{"compound": "As–Lu pair (neutral atoms, isolated)", "system": "lowest state found, impact parameter b = 0, vs. E_cm", "method": "scalar-relativistic PBE0", "remark": "not checked against measurements", "apsis of the collision at 1 eV [Å]": 1.901, "apsis of the collision at 3 eV [Å]": 1.819, "apsis of the collision at 10 eV [Å]": 1.639, "apsis of the collision at 30 eV [Å]": 1.404, "apsis of the collision at 100 eV [Å]": 1.133, "apsis of the collision at 300 eV [Å]": 0.893}
{"compound": "*CH₂CHCO → *CHCHCO + *H over Co(0001)", "method": "r²SCAN+rVV10//rev-vdW-DF2", "remark": "the same calculation in rev-vdW-DF2 missed its lab check", "forward activation barrier from the adsorbed reactant [eV]": 0.55}
{"compound": "transformation of HF plus GeH(SiH₃)₃ into GeHF(SiH₃)₂ plus SiH₄ under aqueous conditions", "system": "pure water as a continuum only, non-dissociated solutes at 1 mol/L", "method": "LC-ωPBE-D3(BJ)/SMD//B3LYP-D4", "remark": "checked against only a few measurements; the continuum hydrates HF too weakly", "Δ_rG(25 °C) [kJ mol⁻¹]": -14.5}
{"compound": "methylated amorphous SiO2 (a model of SiOCH), with 2.8 Si-CH3 and 1.4 OH per nm²", "system": "reaction O-H* + HfCp(NMe2)3 → O-Hf(C5H5)(NMe2)2* + HNMe2 (HfCp(NMe2)3 = (cyclopentadienyl)tris(dimethylamido)hafnium), 1.45 nm² cell, gas at 10 Pa", "method": "transition-state theory on optB88-vdW//r²SCAN+rVV10", "remark": "r2SCAN+rVV10 missed its lab check on sticking probabilities; one patch of a glass that a learned potential made; the slab may have a lower form", "log10 of the net turnover frequency in s⁻¹ at 150 °C, neglecting competing reactions": 4.1, "log10 of the net turnover frequency in s⁻¹ at 250 °C, neglecting competing reactions": 4.1, "log10 of the net turnover frequency in s⁻¹ at 350 °C, neglecting competing reactions": 4.0, "log10 of the net turnover frequency in s⁻¹ at 450 °C, neglecting competing reactions": 3.8}
{"compound": "clean Si(100)-p(2×2) surface with asymmetric dimers", "system": "reacted SiCl4 (split into Cl3Si (on Si) and Cl (on Si)), coverage 0.85 × 10¹⁴ cm⁻²", "method": "r²SCAN on r²SCAN+rVV10 geometries", "remark": "other products may be lower", "vacuum level (VL) shift due to the adsorbate, referenced to the adsorbate-free surface [eV]": 0.23}
{"compound": "elementary step H₂O(ads) + Cl(ads) → HCl(ads) + OH(ads) on the Al-terminated (110) surface of Al₃Ti", "method": "harmonic transition-state theory on rev-vdW-DF2", "remark": "this method missed its lab check on barriers", "300 °C reverse rate constant per site at unit coverages, log10(k/s⁻¹)": 10.5}
{"compound": "gaseous TaO(OH)2⁻", "system": "singlet, anion of: dihydroxooxotantalum", "method": "ωB97X-D3(BJ)", "shortest distance from the central tantalum atom to a ligand oxygen atom [Å]": 1.745, "largest Ta–O separation between centre and ligand [Å]": 1.962, "minimum O-Ta-O angle [°]": 116, "largest ∠O–Ta–O [°]": 128}
{"compound": "monoclinic hafnium oxide", "system": "Ru interstitial (Ruᵢ), spin-polarized, total moment 1 μB at charge state +3 and 2 μB at charge state +2", "method": "HISS", "remark": "a lower electronic state was found; the spin is unsure; the host also self-traps holes; such values missed their lab check", "emission linewidth at 0 K for hole capture by the +2 charge state [eV]": 0.46}
{"compound": "gaseous WF2(NH2)⁺", "system": "triplet, cation of: amidodifluorotungsten", "method": "ωB97X-D3(BJ)", "remark": "a ground state's spin is unsure", "Hirshfeld partial charge on tungsten [e]": 1.09, "Hirshfeld atomic charge of each F [e]": -0.11, "Hirshfeld fragment charge of the amide (NH2) ligand [e]": 0.13, "Hirshfeld atomic spin population of tungsten": 1.89, "spin population (Hirshfeld) of each fluorine atom": 0.02, "Hirshfeld ρ_spin(NH2)": 0.08}
{"compound": "reaction FeOF₂(g) + e⁻ → FeF₂⁺(g) + O⁻(g) + e⁻", "method": "r²SCAN-D4//ωB97X-D3(BJ)", "remark": "not checked against measurements; the double hybrid and the other functionals disagree", "thermochemical threshold at 0 K [eV]": 12.10}
{"compound": "SnS-structured monolayer SnSe", "system": "in a form with no polar shift, on its own relaxed lattice", "method": "GGA-PBEsol", "remark": "not checked against measurements; it has no polar well", "relative energy E_rel with the polar configuration as reference [meV per 4-atom cell]": 0.00}
{"compound": "Rb–Lu pair (neutral atoms, isolated)", "system": "lowest-energy spin-unrestricted solution found", "method": "scalar-relativistic PBE0", "remark": "unlike r2SCAN's", "N_α − N_β at R = 0.5 Å": 0.00, "N_α − N_β at R = 1.2 Å": 2, "N_α − N_β at R = 1.3 Å": 2, "N_α − N_β at R = 1.4 Å": 2, "N_α − N_β at R = 1.5 Å": 2}
{"compound": "Σ21 (541)[-111] symmetric tilt grain boundary in CsCl-type RhAl", "method": "r²SCAN + Landauer transport", "remark": "this method missed its lab check on pure metals' clean boundaries", "RA [fΩ m²]": 3.74, "1 − T̄ (T̄ = mean electron transmission probability) [%]": 61.0, "ballistic Landauer conductance per unit area [×10¹⁵ S/m²]": 0.1633}
{"compound": "the reaction cyclo[CCCHCHCHCH]* → cyclo[CCCCHCHCH]* + H* on Al-terminated RuAl(100)", "method": "rev-vdW-DF2", "remark": "not checked against measurements", "reaction energy E_rxn, non-interacting separate adsorbates [eV]": 0.65}
{"compound": "amorphous InGaZnO4 of low density (4.75 g/cm³)", "system": "Zn atom (bonded to 5 O; to 4 O without the defect; 2.38 Å from the defect) at an O vacancy holding two H (charge +2; as one H on metal and a hydroxyl; the missing O was bonded to 2 In, 1 Ga and 1 Zn; nearest metals Zn at 2.0 Å, Ga at 2.1 Å, In at 2.6 Å, In at 2.7 Å and Ga at 3.3 Å)", "method": "r²SCAN", "remark": "such values missed their lab check; a learned potential made the glass", "zinc-67 quadrupolar coupling C_Q [MHz]": -20.4, "asymmetry parameter of the nuclear quadrupole interaction": 0.81}
{"compound": "the gas-phase ligand exchange SiBr4 + Si2H6 → SiHBr3 + SiH3SiH2Br", "method": "PW6B95-D3(BJ)//ωB97X-D3(BJ)", "remark": "not checked against measurements", "Δ_rH(298 K) [kJ mol⁻¹]": -4.7}